compound  system  theory  remark  result
amorphous In-Ga-Zn oxide (In:Ga:Zn = 1:1:2)  Ga atom (bonded to 4 O; 3.29 Å from the defect) at an O vacancy (charge 0; the missing O was bonded to 2 In and 2 Zn; nearest metals Zn at 1.6 Å, In at 1.9 Å, In at 2.4 Å, Zn at 2.6 Å and Ga at 3.3 Å)  HSE06 on r²SCAN geometries  such values missed their lab check; a learned potential made the glass  ⁷¹Ga quadrupole coupling constant (C_Q) 11.8 MHz
zircon-type HfSiO4  La–H defect pair (La_Hf–H_i), most stable configuration of each charge state  r2SCAN meta-GGA  not checked against measurements  Ω_rel at q = 0 19.4 Å^3; biaxial strain coefficient of the formation energy, (001) plane, tensile strain positive, charge state q = 0 -417 meV/%; dE_f/dε for uniaxial stress ∥ [100] (ε > 0 in tension, q = 0, min. over orientations) -233 meV/%; highest slope of formation energy vs. tensile strain among defect orientations, uniaxial stress along [100], charge 0 -163 meV/%